* RuOCl2 (space group No. 71), atomically thin sheet, 1 layer: PBE+D3(BJ) (remark: doubtful) cleavage energy Ecl 0.20 J m-2
* Y2TaNbO8 (space group C2), Hf substituting for Y (site 2 of 2), 1 in 4: PET-OMat-S (machine-learned potential) substitution energy E_sub 1.35 eV
* Ga4Se3S (space group P3m1), neutral S vacancy, 32-atom cell: HSE06@PBE (remark: doubtful) calculated maximum gap around the Fermi energy 0.717 eV
* ordered LiMg0.25Hg0.75 (space group No. 229): PBE calculated VBM–CBM gap 0.00 eV
* Zn3Al2SnO8 (space group No. 8), neutral O monovacancy (site 8 of 8), 28-atom cell: r2SCAN average outward breathing displacement of the defect's nearest neighbours -0.108 Å, displacement d_max of the most displaced host atom 0.279 Å
* gallium(III) phosphide (space group No. 119), under +1.5% of biaxial strain in the (001) plane: PBEsol calculated maximum gap around the Fermi energy 1.223 eV, calculated HOMO-LUMO gap 1.223 eV; vs measured: unstrained GaP (phase not stated): band gap = 2.26 eV (indirect, approximate)
* AlInS3 (space group No. 161): MACE-MPA-0 (machine-learned potential) B0 81 GPa
* 2H-elemental silver, (0001)-oriented surface, 7.2 Å film: PET-MAD-S 1.6 (machine-learned potential) surface energy σ 0.91 J m-2; vs measured: Ag (Fm-3m): mean surface energy = 1.14 J/m²
* CeRh2P2 (space group P4/nmm), (100) surface, 4.1 Å film: PBEsol surface energy σ 1.48 J m-2
* hafnium(IV) nitride (space group No. 220), neutral N monovacancy, 28-atom cell: PBEsol calculated maximum gap around the Fermi energy 1.316 eV, calculated HOMO-LUMO gap 0.000 eV; vs measured: undoped Hf3N4 (cubic (c-Hf3N4), I-43d): band gap = 1.8 eV
* europium(II) oxide (space group No. 225): PBEsol (remark: doubtful) density of states within about 0.4 eV of the Fermi energy 0.845 states/eV per atom, spin polarization near EF 80.24 %
* delta-gallium(II) selenide (space group No. 186), atomically thin sheet, 3 layers: LDA ionisation energy 5.53 eV; vs measured: GaSe (phase not stated): ionisation energy = 5.4 eV